DFT results

1. α-Hg2MoO4 (C2/c), 2D slab, 2-layer slab: HSE06@PBE calculated lowest direct bandgap 3.222 eV
2. ordered Cd0.25Zn0.75Te (Pm): DFT (PBEsol) unit-cell parameter a 7.164 Å, lattice parameter b 4.345 Å, lattice parameter c 7.553 Å, D_calc 5.784 g/cm^3, average nearest-neighbor distance 2.646 Å, conventional-cell β 90.03 degrees
3. HfTiN (Pmn21): DFT (PBE) volume per atom 14.0 Å3/atom
4. Cd2AsPTe6 (Cm): DFT-LDA (remark: doubtful: it includes the strain energy of another functional's geometry) mixing enthalpy with respect to C2/m CdPTe3 and C2/m CdAsTe3 3.620 meV per atom